DFT results

1. amorphous Al2O3 with 7.2 OH per 100 Å² of surface, reaction [C6H13S]* + Mo(CO)6 → [C6H13S]Mo(CO)5* + CO at a full inhibitor layer of hexanethiol (bound by HexSH + OH* → C6H13S* + H2O; 4.5 per nm²), 1.11 nm² cell: optB88-vdW//r²SCAN+rVV10 (remark: not checked against measurements; from a constrained structure, not a true saddle; one patch of a glass that a learned potential made; the slab has a lower form) energy of the transition state with respect to the separated reactants 2.32 eV, activation energy from the adsorbed state 2.94 eV
2. bare W(110), reaction Hf(NMe2)4 → C8H23HfN4* + H* (by C-H scission; Hf(NMe2)4 = tetrakis(dimethylamido)hafnium) at a full inhibitor layer of (diethylamino)trimethylsilane (bound by SiMe3(NEt2) → SiC7H18N* + ½ H2; 2.0 per nm²), 1.48 nm² cell: optB88-vdW//r²SCAN+rVV10 (remark: not checked against measurements; an unconfirmed saddle; the inhibitors move aside, over an unknown barrier) energy of the transition state with respect to the separated reactants 0.44 eV, inhibitor-induced shift in transition-state energy (inhibited minus uninhibited surface, each at its best site) 3.36 eV
3. amorphous Si3N4 with 4.3 NH2 and 4.3 NH per nm², reaction [C2F3O2]* + HfCp(NMe2)3 → NMe2* + [C2F3O2]Hf(C5H5)(NMe2)2 (HfCp(NMe2)3 = (cyclopentadienyl)tris(dimethylamido)hafnium) at a full inhibitor layer of CF3COOH (bound by CF3COOH + NH2* → C2O2F3* + NH3; 3.4 per nm²), less one molecule per cell,, 1.16 nm² cell: r²SCAN+rVV10 (remark: not checked against measurements; a higher saddle may lie on the way; an unconfirmed saddle; its edge-sharing tetrahedra may be unusually reactive; one patch of a glass that a learned potential made; the slab has a lower form) energy of the transition state with respect to the separated reactants 2.20 eV, activation energy from the adsorbed state 3.23 eV
4. amorphous SiO2 with 4.1 OH per 100 Å² of surface, reaction O-H* + Ru(acac)2(CO)2 → O-Ru(acac)(CO)2* + Hacac (Ru(acac)2(CO)2 = bis(acetylacetonato)dicarbonylruthenium) at a full inhibitor layer of bis(dimethylamino)dimethylsilane (bound by SiMe2(NMe2)2 + H* → SiC4H12N* + C2H7N; 2.1 per nm²), 1.45 nm² cell: optB88-vdW//r²SCAN+rVV10 (remark: not checked against measurements; a structure isn't fully relaxed; one patch of a glass that a learned potential made; the slab has a lower form; the top may be a constrained point on the way into the layer) energy of the transition state with respect to the separated reactants 1.32 eV, inhibitor-induced shift in transition-state energy (inhibited minus uninhibited surface, each at its best site) 1.84 eV
5. bare Ru(0001), reaction Hf(OiPr)4 → Hf(OiPr)3* + OiPr* (Hf(OiPr)4 = tetraisopropoxohafnium) at a full inhibitor layer of butanethiol (bound by BuSH → C4H9S* + ½ H2; 5.7 per nm²), 1.57 nm² cell: r²SCAN+rVV10 (remark: not checked against measurements; a surface atom is drawn up, over an unknown barrier; from a constrained structure, not a true saddle; its electronic state is in doubt) energy of the transition state with respect to the separated reactants 7.29 eV, activation energy from the adsorbed state 8.14 eV, inhibitor-induced shift in transition-state energy (inhibited minus uninhibited surface, each at its best site) 10.20 eV
6. amorphous HfO2 with 6.7 OH per nm², reaction O-H* + HfCp(NMe2)3 → O-Hf(C5H5)(NMe2)2* + HNMe2 (HfCp(NMe2)3 = (cyclopentadienyl)tris(dimethylamido)hafnium) at a full inhibitor layer of acetic acid (bound by AcOH + OH* → C2H3O2* + H2O; 6.7 per nm²), less one molecule per cell,, 1.19 nm² cell: r²SCAN+rVV10 (remark: not checked against measurements; a surface atom is drawn up, over an unknown barrier; from a constrained structure, not a true saddle; one patch of a glass that a learned potential made; the top may be a constrained point on the way into the layer) energy of the transition state with respect to the separated reactants 1.69 eV, inhibitor-induced shift in transition-state energy (inhibited minus uninhibited surface, each at its best site) 3.42 eV
7. NH-functionalized TiN(111) with all sites of the next N plane taken by NH, reaction N-H* + MoCl5 → N-MoCl4* + HCl, 0.93 nm² cell: r²SCAN+rVV10 (remark: this method missed its lab check on barriers; a lower path may exist) energy of the transition state with respect to the separated reactants -1.01 eV
8. amorphous SiBCN with 8% H (modelled as Si28B24N54C8H10), reaction Si-N + H2O → Si-OH + H-N of one molecule with one Si-N bond, at one 1.84 Å bond picked for a low transition state, with the attacked Si bonded to 4 N, and the leaving N to 3 Si at angles of 108° and 129° to the bond: rev-vdW-DF2 on r²SCAN+rVV10 geometries (remark: barely checked against measurements; the glass is a bond-switching model; this glass's gap and easiest reactions may be those of defects; probably about 0.2 eV too low, to judge by coupled cluster on molecules) ΔE‡ (relative to the separated gas molecule and glass) -0.20 eV, energy barrier relative to the most stable pre-reaction complex at the bond 0.64 eV